Calculated properties

At the r2SCAN+rVV10 level, polar orthorhombic (Pca21) Hf<sub>0.5</sub>Zr<sub>0.5</sub>O<sub>2</sub> with N on 3.12% of the anion sites and compensating vacancies on 1.56% of the O sites ((111) layer under equibiaxial strain of +2%, one Hf<sub>16</sub>Zr<sub>16</sub>O<sub>61</sub>N<sub>2</sub> special quasi-random cell, domain-wall-free switching through Pbcm with oxygen displaced across the cation layers) shows a saddle-point volume per cation site of 33.91 Å3 and a computed bandgap (at the transition state) of 3.11 eV.

At the r2SCAN+rVV10 level, polar orthorhombic (Pca21) HfO<sub>2</sub> with Ti on 12.5% of the cation sites ((001) film, +2% biaxial strain, one Hf<sub>28</sub>Ti<sub>4</sub>O<sub>64</sub> SQS, lowest-barrier unconstrained switching path found, 32 f.u.) shows a saddle-point volume per cation site of 33.63 Å3 and a computed bandgap (at the transition state) of 3.38 eV.

At the r2SCAN+rVV10 level, ZnO (wurtzite), Li content 8.33% and Y content 8.33% of cation sites (zero external stress, single Zn<sub>40</sub>Li<sub>4</sub>Y<sub>4</sub>O<sub>48</sub> SQS cell, lowest-lying free (unconstrained) switching path found, 48-f.u. cell) shows a saddle-point volume per cation site of 24.02 Å3, a c/a ratio at the transition state of 1.495 and a computed bandgap (at the transition state) of 1.51 eV.

According to r2SCAN+rVV10, Hf<sub>0.5</sub>Zr<sub>0.5</sub>O<sub>2</sub>:(Y,Mo) in the polar Pca2₁ phase, on 12.5% and 6.25% of cation sites respectively (cell and ions relaxed to zero stress, single Hf<sub>13</sub>Zr<sub>13</sub>Y<sub>4</sub>Mo<sub>2</sub>O<sub>64</sub> SQS cell) has a cell volume normalised by the number of cation sites of 34.19 Å3 and a mean polar shift of the anions from ideal fluorite positions of 0.264 Å.

According to r2SCAN+rVV10, Li-Y codoped zincblende ZnO with 4.17% and 4.17% of the cations replaced, respectively (cell and ions relaxed to zero stress, single Zn<sub>44</sub>Li<sub>2</sub>Y<sub>2</sub>O<sub>48</sub> SQS cell) has a cell volume normalised by the number of cation sites of 23.70 Å3.

At the r2SCAN+rVV10 level, Ga-La codoped zincblende AlN with 16.7% and 16.7% of the cations replaced, respectively (cell and ions relaxed to zero stress, single Al<sub>32</sub>Ga<sub>8</sub>La<sub>8</sub>N<sub>48</sub> SQS cell) shows a cell volume normalised by the number of cation sites of 23.93 Å3.

At the r2SCAN+rVV10 level, orthorhombic HfO<sub>2</sub> (Pca21, No. 29) with 6.25% of its cations replaced by Y, one (001) cation plane being filled before the adjacent one is started, and 1.56% of its O sites left vacant to balance the charge (homogeneous switching via polar/spacer layer exchange, stress-free Hf<sub>30</sub>Y<sub>2</sub>O<sub>63</sub> cell) (remark: another path to the same state is lower) shows a saddle-point volume per cation site of 35.53 Å3 and a computed bandgap (at the transition state) of 4.06 eV.

At the r2SCAN+rVV10 level, ZB AlN:Ti,C (8.33% of cations replaced by Ti, 8.33% of anions by C) (cell and ions relaxed to zero stress, single Al<sub>44</sub>Ti<sub>4</sub>C<sub>4</sub>N<sub>44</sub> SQS cell) shows a cell volume normalised by the number of cation sites of 21.29 Å3.

At the r2SCAN+rVV10 level, Er-doped polar orthorhombic Hf<sub>0.5</sub>Zr<sub>0.5</sub>O<sub>2</sub> (Pca2₁) with Er on 6.25% of cation sites and charge-compensating vacancies on 1.56% of O sites (Hf<sub>15</sub>Zr<sub>15</sub>Er<sub>2</sub>O<sub>63</sub> SQS supercell, one configuration, matched to the polar phase's (001) plane at 0% biaxial strain, own lowest-energy orientation) shows a cell volume normalised by the number of cation sites of 33.83 Å3 and an average in-plane normal stress, (σ<sub>1</sub> + σ<sub>2</sub>)/2, tension positive of 0.0 GPa.

At the r2SCAN+rVV10 level, (Be, Si) co-doped layered hexagonal AlN with 25% Be and 25% Si on the cation sites, layers held flat (cell and ions relaxed to zero stress, single Al<sub>24</sub>Be<sub>12</sub>Si<sub>12</sub>N<sub>48</sub> SQS cell) shows a cell volume normalised by the number of cation sites of 18.00 Å3 and a c/a ratio of 1.338.

At the r2SCAN+rVV10 level, (Ga, Lu) co-doped layered hexagonal AlN with 16.7% Ga and 16.7% Lu on the cation sites, layers held flat (cell and ions relaxed to zero stress, single Al<sub>32</sub>Ga<sub>8</sub>Lu<sub>8</sub>N<sub>48</sub> SQS cell) shows a cell volume normalised by the number of cation sites of 21.77 Å3 and a c/a ratio of 1.287.

At the r2SCAN+rVV10 level, Gd-doped polar orthorhombic HfO<sub>2</sub> (Pca2₁) with Gd on 6.25% of cation sites and charge-compensating vacancies on 1.56% of O sites ((001) film, -3% biaxial strain, Hf<sub>30</sub>Gd<sub>2</sub>O<sub>63</sub> SQS cell, homogeneous polarization switching via the tetragonal phase) (remark: 4f levels left out) shows a saddle-point volume per cation site of 32.15 Å3 and a computed bandgap (at the transition state) of 4.03 eV.